- NiAl (space group Pm-3m), randomly placed Zr atoms on Al sites, 2.8 per 100 lattice sites, or 6% of the Al sites: DFT-PBEsol shortest distance from Zr to the nearest Zr 2.98 Å, shortest distance from Zr to the nearest Al 2.83 Å, shortest distance from Zr to the nearest Ni 2.53 Å, shortest distance from Al to the nearest Al 2.75 Å, shortest distance from Al to the nearest Ni 2.42 Å, shortest distance from Ni to the nearest Ni 2.71 Å